Computed values

H_i in a-In-Si-Zn-O (In:Si:Zn = 3:1:2), sample #2, 145 atoms / DD-PBE0 (remark: a learned potential made the glass; the activation energy is too high, to judge by measurements on In-Ga-Zn oxides) / effective long-range hopping barrier with the deepest site as energy zero, charge +1: 1.44 eV
H_i in a-In-Ga-Zn-O (In:Ga:Zn = 10:1:1), sample #6, 177 atoms / HSE06 (remark: a learned potential made the glass; the activation energy is too high, to judge by measurements) / effective long-range hopping barrier with the deepest site as energy zero, charge +1: 1.27 eV